Calculated properties

optB88-vdW//rev-vdW-DF2 gives CH3C(C)CHC(C)CH2* → CH3C(C)CHC(C)CH* + H* on Ru(0001) (remark: the same calculation in rev-vdW-DF2 missed its lab check) a reaction barrier measured from the adsorbed reactant of 0.82 eV.